DFT results

crystal	space group	system	method	result
Rb₃KAg₂P₂	Pm	-	DFT (r2SCAN)	lattice constant a 6.398 Å; lattice constant b 6.066 Å; lattice constant c 6.509 Å
CdSn₇O₈	P4mm	Li at the Sn position (site 1 of 7), 1 in 14	r2SCAN+D3(BJ)	lattice constant a 3.799 Å; lattice constant c 18.65 Å; mean distance from the doped site to its 4 nearest neighbours 1.997 Å; change in volume per atom -1.333 %
Pd2Au8Ag	C2/m	-	DFT (r2SCAN)	lattice constant a 14.65 Å; lattice constant b 4.094 Å; lattice constant c 6.464 Å; density 16.88 g/cm³; mean distance to the nearest neighbour 2.848 Å; β of the conventional cell 105.7 °
PbSe₂	Pa3̄	Cl at the Se position, 1 in 16	DFT (r2SCAN)	lattice constant a 7.211 Å; mean distance from the doped site to its nearest neighbour 2.891 Å; change in volume per atom -0.790 %
CdZn₆O₇	C2	-	DFT (r2SCAN)	lattice constant a 10.31 Å; lattice constant b 4.633 Å; lattice constant c 7.311 Å
Ti₇WC₆N₂	Pm	Mo at the Ti position (site 1 of 7), 1 in 14	DFT (r2SCAN)	lattice constant a 5.272 Å; lattice constant b 3.046 Å; lattice constant c 10.10 Å; mean distance from the doped site to its 6 nearest neighbours 2.169 Å; change in volume per atom 0.045 %
ZrS2	C2/m	Se substituting for S (site 2 of 3), 16.7% Se	hybrid DFT (HSE06)	lattice constant a 18.86 Å; lattice constant b 3.723 Å; lattice constant c 6.041 Å; mean distance from the doped site to its 3 nearest neighbours 2.673 Å; change in volume per atom 1.429 %
Ti₃Al	P6₃/mmc	Cr at the Al position, 1 in 6	DFT (r2SCAN)	lattice constant a 5.748 Å; lattice constant c 4.638 Å; mean distance from the doped site to its 12 nearest neighbours 2.854 Å; change in volume per atom 0.178 %
Be2CuGaS4	I-42m	Sn substituting for Ga, 1 in 4	DFT (r2SCAN)	lattice constant a 5.098 Å; lattice constant c 10.40 Å; mean distance from the doped site to its 4 nearest neighbours 2.533 Å; change in volume per atom 2.667 %
MgYZn	P31m	Cd at the Mg position, 1 in 9	DFT (r2SCAN)	lattice constant a 7.566 Å; lattice constant c 4.076 Å; mean distance from the doped site to its 12 nearest neighbours 3.159 Å; change in volume per atom -0.524 %
Ca₂Ru₃CoB₄	P4̄m2	N at the B position (next to 4 Ru), 1 in 16	DFT (r2SCAN)	lattice constant a 3.864 Å; lattice constant c 9.826 Å; mean distance from the doped site to its 4 nearest neighbours 2.070 Å; change in volume per atom -1.086 %
Cs₄RbCuO₂Se	P4/mmm	N at the O position, 1 in 8	DFT (r2SCAN)	lattice constant a 5.905 Å; lattice constant c 9.144 Å; mean distance from the doped site to its nearest neighbour 1.734 Å; change in volume per atom 0.742 %
clinoenstatite-type MgGeO₃	-	Mo at the Mg position (site 2 of 2), 8.33% Mo	DFT (r2SCAN)	lattice constant a 9.624 Å; lattice constant b 8.957 Å; lattice constant c 5.206 Å; mean distance from the doped site to its 6 nearest neighbours 2.134 Å; change in volume per atom 1.312 %
Na₃CrSiCO₇	P2₁/m	-	DFT (r2SCAN)	lattice constant a 5.158 Å; lattice constant b 6.539 Å; lattice constant c 8.801 Å; density 3.057 g/cm³; mean distance to the nearest neighbour 1.691 Å; β of the conventional cell 91.78 °
MgY₂Sc	P4mm	-	DFT (r2SCAN)	lattice constant a 3.613 Å; lattice constant c 8.732 Å
Hf2Ni2Ga	P4/mbm	-	DFT (r2SCAN)	lattice constant a 6.906 Å; lattice constant c 3.282 Å; density 11.54 g/cm³; mean distance to the nearest neighbour 2.561 Å; shortest distance between two atoms 2.476 Å
Cd₇Se₅Te₂	R3m	-	DFT (r2SCAN)	lattice constant a 4.423 Å; lattice constant c 75.82 Å
PtPd₂In	P4/mmm	-	DFT (r2SCAN)	lattice constant a 4.039 Å; lattice constant c 3.950 Å
Zr2MoGe2	P4/mbm	Hf substituting for Zr, 1 in 12	DFT (r2SCAN)	lattice constant a 6.823 Å; lattice constant c 3.828 Å; mean distance from the doped site to its 6 nearest neighbours 2.782 Å; change in volume per atom -0.231 %
Sn₃Br₂I₄	P3̄m1	-	rVV10	lattice constant a 4.485 Å; lattice constant c 20.23 Å
Ta₂WMoSe₈	P6̄m2	-	r2SCAN+rVV10	lattice constant a 3.378 Å; lattice constant c 26.05 Å
BaAuNiSn₂	P4/nmm	-	DFT (r2SCAN)	lattice constant a 4.745 Å; lattice constant c 10.61 Å; density 8.770 g/cm³; mean distance to the nearest neighbour 2.834 Å; shortest distance between two atoms 2.585 Å
NbWPd₂Si₂	P2₁/m	-	DFT (r2SCAN)	lattice constant a 6.447 Å; lattice constant b 3.678 Å; lattice constant c 7.456 Å
Sr3Pt7Au2	C2/m	Cd substituting for Au, 1 in 6	DFT (r2SCAN)	lattice constant a 9.572 Å; lattice constant b 5.526 Å; lattice constant c 9.549 Å; mean distance from the doped site to its 6 nearest neighbours 2.801 Å; change in volume per atom 0.417 %